Calculated properties

DFT-r2SCAN run on rhombohedral Al6AuY2Ge4 (R-3m) finished: magnetic moment per atom = 0.0 μB per atom